{"formula": "WRh2Al3", "sg": "P4/mmm", "xc": "HSE06", "remark": "doubtful: it includes the strain energy of another functional's geometry", "heat of formation [eV per atom]": -0.81}
{"formula": "LaCrO₄", "sg": "I4₁/a", "xc": "BEEF-vdW", "remark": "doubtful: it includes the strain energy of another functional's geometry", "heat of formation [eV per atom]": -2.68}
{"formula": "Ba₂CaRuSe₆", "sg": "I4/m", "xc": "HSE06", "remark": "doubtful: it includes the strain energy of another functional's geometry", "heat of formation [eV per atom]": -1.30}
{"formula": "Nb₂PbC", "sg": "P6₃/mmc", "xc": "r2SCAN", "heat of formation [eV per atom]": -0.39}